Simulation summary

r²SCAN run on ordered Hf₁.₅Zr₀.₅Sn [P-4m2], biaxially strained by -0.5% in the (001) plane finished: average DOS within approximately ±0.2 eV of the Fermi level = 0.653 states/eV per atom, E_strain = 0.530 meV/atom, mean biaxial stress (tension positive) = -0.761 GPa
revTPSS run on YAg₄Al [F-43m] (remark: doubtful: the average over energy may be far from the value at the Fermi level itself, and can even change the other way) finished: average DOS within approximately ±0.2 eV of the Fermi level = 0.184 states/eV per atom
GGA-PBEsol run on TaVIn [Imma] finished: average DOS within approximately ±0.2 eV of the Fermi level = 0.840 states/eV per atom, polycrystalline shear modulus in the Voigt-Reuss-Hill approximation = 75.11 GPa, VRH-averaged elastic modulus E = 196.3 GPa, Poisson's ratio νH in the Hill approximation = 0.307, aggregate compressional wave velocity VP = 4.885 km/s, transverse sound velocity vt of the polycrystalline aggregate = 2.579 km/s
LDA+SOC run on CuZn₂Ge [P6₃/mmc], in the IrZn₂Ge lattice finished: average DOS within approximately ±0.2 eV of the Fermi level = 0.312 states/eV per atom
HISS run on Ta2PtTi3 [R-3m] finished: average DOS within approximately ±0.2 eV of the Fermi level = 0.315 states/eV per atom
r²SCAN run on VMo₂ [I4/mmm] finished: average DOS within approximately ±0.2 eV of the Fermi level = 0.484 states/eV per atom, mean magnitude of the group velocity on the Fermi surface = 7.106 10⁵ m/s, polycrystalline shear modulus in the Voigt-Reuss-Hill approximation = 102.2 GPa, VRH-averaged elastic modulus E = 269.8 GPa, elastic stiffness c11 = 449.6 GPa, elastic stiffness c12 = 144.8 GPa
HSE06 run on Pt2NiCuAl2 [R3m], +6.75% shear strain between [1-100] and [11-20] finished: average DOS within approximately ±0.2 eV of the Fermi level = 0.307 states/eV per atom, E_strain = 1.388 meV/atom, τ = 0.382 GPa
WC run on YRh₂Zn₃ [P6/mmm] finished: average DOS within approximately ±0.2 eV of the Fermi level = 0.582 states/eV per atom